Computed values

r2SCAN+U predicts that FeTiSbO$_6$ in P4$_2$nm, No. 102 (evaluated at temperature T = 300 K) has a lattice thermal conductivity κ$_L$ of 14 W m⁻¹ K⁻¹, a lattice thermal conductivity without isotope scattering of 14 W m⁻¹ K⁻¹, a κ$_{ph}$ with boundary scattering for 100 nm grains of 8.5 W m⁻¹ K⁻¹, a thermal diffusivity of the lattice of 5.0 mm²/s, an isochoric heat capacity per unit volume of 2.80 MJ/(m³ K) and a heat-capacity-weighted anharmonic linewidth (% of frequency) of 1.7.